[r2SCAN+rVV10] unsupported (0001) nanosheet of 6 cation layers taken from the wurtzite polymorph of GaN (P6_3mc), cell: 2×2, cell area: 35 Å², adsorbates per cell: 4 × (F⁻ on positive face + H⁺ on negative face) (remark: not checked against measurements; the relaxation didn't fully converge; unsure, as the film's gap is nearly or fully closed in r2SCAN+rVV10; includes the effect of the field from its faces' net charge): slab energy in excess of the bulk crystal and free HF at 0 K, divided by the total area of both surfaces = 0.309 J m-2, total energy referenced to the bulk P63mc wurtzite crystal and isolated HF molecules (T = 0 K) = 56.4 meV per cation, ΔE per surface charge pair added by HF uptake, vs. the bare slab (negative if favorable) = -3.506 eV
[r2SCAN on HSE06 geometries] α-Al2O3 (R-3c, #167), Mo_Al, charge +1, spin 1, about C1 symmetry, nucleus: Al with 6 O at 1.85 to 1.97 Å, 3.28 Å from the atom with the most spin (remark: the isotropic part lacks core polarization): isotropic ²⁷Al HFCC = 10.6 MHz, b(²⁷Al) = (A_∥ − A_iso)/2 = 1.00 MHz
[RPBE//rev-vdW-DF2] reaction Ru(dmbd)(CO)3* → Ru(CH3C(CH)C(CH2)CH3)(CO)3* + H* on Ru(0001) precovered with 10.1 H per nm², 1.59 nm² cell, dmbd: 2,3-dimethylbutadiene (remark: a ligand is bound by another atom than usual; the search may have missed a lower arrangement of the layer): activation energy (E_a) relative to the adsorbed reactant state = 0.66 eV
[PBEsol] Co (P63/mmc, #194), [2-1-13] tensile deformation with full transverse and shear relaxation: d(Co–Co) (most elongated Co–Co bond, tensile strain ε = 0%) = 2.439 Å, d(Co–Co) (most elongated Co–Co bond, tensile strain ε = 1%) = 2.460 Å, d(Co–Co) (most elongated Co–Co bond, tensile strain ε = 2.5%) = 2.493 Å, d(Co–Co) (most elongated Co–Co bond, tensile strain ε = 5%) = 2.550 Å, d(Co–Co) (most elongated Co–Co bond, tensile strain ε = 7.5%) = 2.614 Å
[HSE06] c-BN, Ni_B, charge +1, spin 1, about Cs symmetry, nucleus: B with 4 N at 1.55 to 1.56 Å, 2.63 Å from the atom with the most spin, mean of 3 alike (remark: in a test radical the isotropic part was over 25% off the all-electron value): isotropic hyperfine parameter a for ¹¹B = 3.63 MHz, b(¹¹B) (A∥ = a + 2b) = 0.97 MHz
[r2SCAN+rVV10] α-cristobalite SiO2(101) with 4.9 single Si-OH groups per nm², reaction Cr(CO)6 → Cr(CO)5* + CO (neutral ligand's displacement), surface cell area 1.63 nm² (remark: not checked against measurements): activation barrier relative to the adsorbed state = 1.68 eV, TS energy vs. separated reactants = 1.14 eV, reverse reaction barrier relative to the adsorbed product state = 0.59 eV, max(E_j − E_i) over all states i and later states j of the reaction path, including the desorbed state = 1.68 eV
[PBEsol on HSE06 geometries] w-AlN, C_N-Li_Al pair, charge -2, spin 1/2, about C3v symmetry, nucleus: Al with 1 C at 1.89 Å and 3 N at 1.89 to 1.94 Å, 1.89 Å from the atom with the most spin, mean of 3 alike (remark: the isotropic part lacks core polarization): isotropic ²⁷Al HFCC = -28.3 MHz, b(²⁷Al) = (A_∥ − A_iso)/2 = 1.67 MHz
[PBEsol ΔSCF on HSE06 geometries] a-Al2O3-coated a-InGa3Zn2O8, In atom (bonded to 7 O at 2.19 to 2.47 Å; bonded to the added O; 5.4 Å into the amorphous InGa3Zn2O8 from the other interface) at interstitial O (charge -2; 6.5 Å into the amorphous InGa3Zn2O8 from the interface) in a stack (remark: atoms' shifts narrowly missed their lab check; one small model of the interface; includes a wider rearrangement of the stack; atoms move off their sites): In 3d binding energy shift relative to the average inside the defect-free amorphous InGa3Zn2O8 = -0.31 eV, initial-state contribution to the In 3d core-level shift relative to the mean line position inside defect-free amorphous InGa3Zn2O8 = -0.33 eV, screening contribution to the In 3d binding-energy shift with respect to the average inside the a-InGa3Zn2O8 without the defect = 0.02 eV
[r²SCAN] amorphous oxide with a metal composition of In:Ga:Zn = 1:1:2, Zn atom (bonded to 4 O at 1.91 to 2.06 Å) (the lower in coupling of 2 such), pristine, quenched model 7 (remark: such values missed their lab check; a learned potential made the glass; the sign means little, as η is near 1): C_Q(⁶⁷Zn) = 19.8 MHz, asymmetry parameter η of the electric field gradient tensor = 0.91
[RPBE on r2SCAN geometries] RhSi (Pnma, #62), vacancy-mediated migration of chromium, substitutional on the Rh site, paired with a Rh vacancy, b < a < c setting (remark: the same calculation in r2SCAN missed its lab check; an upper bound): activation energy of diffusion at a fixed vacancy concentration = 2.52 eV
[HISS + one-dimensional multiphonon theory with HSE06 coupling] diamond cubic Si, C_Si-Sb_Si pair, overall spin moment 0 μB when the defect charge is +1, 1 μB when it is 0 (remark: the pair isn't bound at some charges; the carrier changes its orbital on the way; such values missed their lab check badly, and real capture can be far faster): direct multiphonon hole capture cross-section at room temperature, charge state 0 = 8.8e-17 cm²
[DD-PBE0 on r2SCAN geometries] an extra Ir atom in amorphous SiOCN with 11% H, mean over cells' lowest sites (remark: not checked against measurements; the glass is a bond-switching model; charge or spin leaves the guest in some cells): (2+/3+) thermodynamic transition level above the valence band edge = 0.76 eV